Simulation summary

When Hf on W's site beside a vacancy of Se in free-standing monolayer 2H-WSe2 is calculated with HSE06 (remark: not checked against measurements), the binding energy (positive if they attract) (between neutral defects) is 0.17 eV.
When C on S's site beside a vacancy of S in the same plane in free-standing monolayer 2H-WS2 is calculated with rev-vdW-DF2 (remark: not checked against measurements), the binding energy (positive if they attract) (between neutral defects) is -0.04 eV.
We ran HSE06 on Nb_Mo–H_ad defect pair in a free-standing trigonal-prismatic (2H) MoS<sub>2</sub> monolayer (remark: the same atoms are lower as another defect; not checked against measurements) and found that its binding energy (positive if they attract) (between neutral defects) is 1.65 eV.